[DFT-r2SCAN] CuPdSe4 [C2/m]: D_calc = 6.89 g/cm³